Computed values

When the surface reaction cyclo[CH(SiCl)CHCHCHCH](ads) → cyclo[CH(Si)CHCHCHCH](ads) + Cl(ads) on NiSi(111) with mixed Ni/Si termination is calculated with RPBE//rev-vdW-DF2, the transition-state energy relative to the adsorbed reactant is 0.44 eV.
We ran r²SCAN on an O atom (bonded to 1 In, 1 Ga and 2 Zn; 2.97 Å from the defect) at an O vacancy holding one H (charge +1; as H on metal; the missing O was bonded to 1 In and 2 Zn; nearest metals Zn at 1.8 Å, In at 2.0 Å, Zn at 3.0 Å, Zn at 3.1 Å and Ga at 3.1 Å) in a-InGaZnO (In:Ga:Zn = 1:1:4) (remark: such values missed their lab check; a learned potential made the glass; the sign means little, as η is near 1) and found that its ¹⁷O quadrupole coupling C_Q (eQV_zz/h) is -1.70 MHz and its quadrupolar asymmetry parameter η$_Q$ is 0.99.
When an In atom (bonded to 5 O; 3.60 Å from the defect) at interstitial H (charge -1; as H on metal; nearest metals In at 1.8 Å, In at 2.5 Å, In at 2.9 Å, Zn at 3.3 Å and Zn at 3.5 Å) in a-InGaZnO (In:Ga:Zn = 4:1:1) is calculated with HSE06 on r2SCAN geometries (remark: such values missed their lab check, which had only other elements; a learned potential made the glass; usually not the lowest form at this charge; includes a lasting rearrangement of the glass), the QCC C_Q for In-115 is -296 MHz.
When the N$_{O}$–N$_{O}$ pair in monoclinic gallium sesquioxide (charge -1, spin 1/2, on the O site with 3 Ga at a mean 1.87 Å and the O site with 3 Ga at a mean 1.87 Å, about C2h symmetry, nucleus: Ga with 1 N at 1.85 Å and 3 O at 1.85 to 1.88 Å, 1.85 Å from the atom with the most spin, mean of 4 alike) is calculated with HSE06 (remark: this charge is never the stable one; the isotropic part lacks core polarization), the isotropic hyperfine parameter a(⁶⁹Ga) is -84.1 MHz and the dipolar hyperfine coupling T(⁶⁹Ga) (A∥ = A$_{iso}$ + 2T) is 2.33 MHz.
When a SrTiO$_3$–LaAlO$_3$ perovskite superlattice with (110) orientation (2 and 2 cation planes in turn, stress-free, space group P2/m, pseudocubic axes a ≤ b, single domain at 0 K and fixed strain) is calculated with PBEsol (remark: the same calculation in r2SCAN+rVV10 missed its lab check; omits the quantum motion that keeps real SrTiO3 non-polar), the lowest principal static dielectric constant is 41.8, the middle eigenvalue of the static dielectric tensor is 51.6 and the largest principal static dielectric constant is 65.8.
We ran PBE0-D3(BJ)/SMD//B3LYP-D4 with 12 explicit outer waters on the aqueous half-reaction [Cu(C3H2O4)(H2O)3] + e⁻ ⇌ [Cu(C3H2O4)(H2O)2]⁻ + H2O (ligand, in any protonation state: malonate) (remark: the method's mean absolute error on like measurements is 0.19 V) and found that its standard redox potential (vs. SHE) is -0.07 V.
We ran r²SCAN on the Σ37 (743)[-111] symmetric tilt grain boundary in bcc Ta (remark: may depend on the cell's size) and found that its distance from the center of the largest interstitial hole to the nearest nucleus is 2.03 angstrom.
When an O atom (bonded to 1 In, 1 Ga and 1 Zn; 1.63 Å from the defect) at interstitial H (charge +1; as a hydroxyl; nearest metals Zn at 2.4 Å, Zn at 2.5 Å, In at 2.5 Å, Zn at 2.5 Å and Ga at 2.6 Å) in amorphous In-Ga-Zn oxide (In:Ga:Zn = 5:1:6) is calculated with HSE06 on r2SCAN geometries (remark: such values missed their lab check; a learned potential made the glass), the ¹⁷O quadrupole coupling C_Q (eQV_zz/h) is 3.89 MHz.